DFT results

compound  space group  method  result
TiCo6Si6  P6/mmm  PET-OMat-S (machine-learned potential)  C44 119.6 GPa; frequency of the highest optical mode at Γ in the computed cell 489.1 cm-1; Poisson's ratio from the Hill-averaged bulk and shear moduli 0.238; longitudinal wave speed cL in a polycrystal 7.801 km/s; polycrystalline transverse sound velocity 4.577 km/s; Debye temperature ΘD from the average sound velocity 664.5 K
SnSi5Ge6  P-4m2  MACE-MPA-0 (machine-learned potential)  C44 40.21 GPa
ilmenite lithium niobate  -  PBEsol  C44 26.30 GPa
ordered SnZr0.5Ti0.5O3  R3m  MACE-MPA-0 (machine-learned potential)  C44 11.92 GPa; frequency of the highest optical mode at Γ in the computed cell 728.7 cm-1; Poisson's ratio from the Hill-averaged bulk and shear moduli 0.404; longitudinal wave speed cL in a polycrystal 4.763 km/s; polycrystalline transverse sound velocity 1.915 km/s; Debye temperature ΘD from the average sound velocity 265.7 K
CoPdNi  P3m1  PET-OMat-S (machine-learned potential)  C44 69.62 GPa
LaEuVPO8  I-4m2  PET-OMat-S (machine-learned potential)  C44 31.89 GPa; frequency of the highest optical mode at Γ in the computed cell 943.7 cm-1; ΔE_mix vs. I-4m2 LaEuV2O8 and I-4m2 LaEuP2O8 7.695 meV atom⁻¹; Poisson's ratio from the Hill-averaged bulk and shear moduli 0.340; longitudinal wave speed cL in a polycrystal 5.465 km/s; polycrystalline transverse sound velocity 2.689 km/s
TiV2H4  I41/a  PET-MAD-S 1.6 (machine-learned potential)  C44 45.57 GPa; frequency of the highest optical mode at Γ in the computed cell 1452 cm-1; Poisson's ratio from the Hill-averaged bulk and shear moduli 0.352; longitudinal wave speed cL in a polycrystal 6.487 km/s; polycrystalline transverse sound velocity 3.103 km/s; Debye temperature ΘD from the average sound velocity 533.7 K
ordered W0.5Mo0.5Se2  P-6m2  GFN1-xTB (tight binding)  C44 10.25 GPa; Poisson's ratio from the Hill-averaged bulk and shear moduli 0.249